| formula | symmetry | system | theory | remark | highest zone-center phonon [cm-1] |
|---|---|---|---|---|---|
| In2Ga2STe3 | P3m1 | (0001) in-plane biaxial strain of -3% | r2SCAN+D3(BJ) | without LO-TO splitting | 296 |